Computed values

1. InGaZnO$_{4}$ in a low-density amorphous state at 4.75 g/cm³, O atom (bonded to 2 In and 1 Zn; 3.74 Å from the defect) at interstitial H (charge +1; as a hydroxyl; nearest metals Ga at 2.4 Å, In at 2.7 Å, Zn at 2.9 Å, In at 2.9 Å and Zn at 3.2 Å): r²SCAN (remark: such values missed their lab check; a learned potential made the glass) quadrupole coupling C_Q of ¹⁷O 5.23 MHz, field-gradient asymmetry η 0.67
2. amorphous indium zinc oxide with an atomic In:Zn ratio of 1:3, O atom (bonded to 5 Zn; 2.83 Å from the defect) at an O vacancy holding one H (charge -1; as H on metal; the missing O was bonded to 1 In and 3 Zn; nearest metals Zn at 1.9 Å, Zn at 2.0 Å, Zn at 2.1 Å, In at 2.1 Å and Zn at 3.0 Å): r²SCAN (remark: such values missed their lab check; a learned potential made the glass; it may ionize in a larger cell; metals trap two of the electrons, and in HSE06 such forms are almost never as stable as charge +1) quadrupole coupling C_Q of ¹⁷O -3.09 MHz, field-gradient asymmetry η 0.89
3. a-In–Ga–Zn–O with cation ratio In:Ga:Zn = 4:2:3, O atom (bonded to 3 In and 1 Zn at 2.02 to 2.20 Å), melt-quench model no. 1, without defects: HSE06 on r2SCAN geometries (remark: such values missed their lab check; a learned potential made the glass; the sign means little, as η is near 1) quadrupole coupling C_Q of ¹⁷O 3.10 MHz
4. amorphous In-Ga-Zn oxide (In:Ga:Zn = 2:1:1), O atom (bonded to 2 In and 1 Ga; 3.48 Å from the defect) at interstitial H (charge +1; as a hydroxyl; nearest metals Zn at 2.6 Å, In at 2.6 Å, In at 2.6 Å, Zn at 3.0 Å and Ga at 3.0 Å): r²SCAN (remark: such values missed their lab check; a learned potential made the glass) quadrupole coupling C_Q of ¹⁷O 5.05 MHz, field-gradient asymmetry η 0.57
5. a-In–Ga–Zn–O with cation ratio In:Ga:Zn = 5:1:3, O atom (bonded to 2 In and 1 Ga at 1.84 to 2.14 Å), melt-quench model no. 2, without defects: r2SCAN with semicore states (remark: such values missed their lab check; a learned potential made the glass) quadrupole coupling C_Q of ¹⁷O 5.37 MHz
6. a-In–Ga–Zn–O with cation ratio In:Ga:Zn = 10:1:1, O atom (bonded to 3 In at 2.07 to 2.16 Å), melt-quench model no. 2, without defects: HSE06 on r2SCAN geometries (remark: such values missed their lab check; a learned potential made the glass) quadrupole coupling C_Q of ¹⁷O 5.60 MHz
7. amorphous gallium zinc oxide with an atomic Ga:Zn ratio of 1:1, O atom (bonded to 2 Ga and 1 Zn; 3.27 Å from the defect) at an O vacancy (charge +2; the missing O was bonded to 1 Ga and 3 Zn; nearest metals Zn at 2.0 Å, Zn at 2.3 Å, Zn at 2.5 Å, Ga at 3.2 Å and Ga at 3.2 Å): HSE06 on r2SCAN geometries (remark: such values missed their lab check; a learned potential made the glass; includes a lasting rearrangement of the glass) quadrupole coupling C_Q of ¹⁷O 6.94 MHz
8. amorphous indium gallium oxide with an atomic In:Ga ratio of 1:1, O atom (bonded to 2 In and 2 Ga at 1.86 to 2.31 Å), melt-quench model no. 2, without defects: HSE06 on r2SCAN geometries (remark: such values missed their lab check; a learned potential made the glass) quadrupole coupling C_Q of ¹⁷O 2.79 MHz